Calculated properties

At the HSE06 level, FeCoNi3 (I4mm) (remark: doubtful: it includes the strain energy of another functional's geometry) shows a ΔEf of -0.05 eV per atom.

According to PBEsol, Cu8Ca2Sb3As (Amm2) has a ΔEf of -0.27 eV per atom.

According to r2SCAN, Ga2Ag5Ba (Immm) has a ΔEf of -0.15 eV per atom.

At the HSE06 level, SnGe2Si2C (Cm) (remark: doubtful: it includes the strain energy of another functional's geometry) shows a ΔEf of 0.38 eV per atom.